Simulation summary

r2SCAN on r2SCAN+rVV10 geometries run on amorphous HfO2 with 6.7 F atoms/nm², surface F atom (bonded to Hf; 1.7 Å below the adsorbate-free surface's top heavy atom) beside intact adsorbed AsH3, θ = 0.84 nm⁻² (remark: one small patch, and a learned potential made the glass; the surface is metastable, as it has a lower form; a bond of the surface opens) finished: ground-state Bader charge of F = -0.75 e, Bader charge of F with the core hole (hole charge included) = 0.01 e
r2SCAN on r2SCAN+rVV10 geometries run on α-cristobalite SiO2(101) with a surface Si–CH3 density of 4.9 nm⁻², F atom (in CHF2; bonded to C; one of 2 alike) of reacted CF2 (turned into CHF2 (with H from the slab, on C)), θ = 0.61 nm⁻² (remark: other products may be lower) finished: ground-state Bader charge of F = -0.67 e, Bader charge of F with the core hole (hole charge included) = 0.07 e, Bader electron gain ΔN of the adsorbate in response to core ionization (overestimates the transferred charge) = 0.35, CLS_max − CLS_min for F 1s over like atoms (initial state) = 0.09 eV
r2SCAN on r2SCAN+rVV10 geometries run on bare Ge(100) in the p(2×2) buckled-dimer reconstruction, F atom (bonded to C; one of 3 alike) of intact adsorbed CF3COOH, θ = 0.78 nm⁻² finished: ground-state Bader charge of F = -0.67 e, Bader charge of F with the core hole (hole charge included) = 0.06 e, Bader electron gain ΔN of the adsorbate in response to core ionization (overestimates the transferred charge) = 0.23, CLS_max − CLS_min for F 1s over like atoms (initial state) = 0.11 eV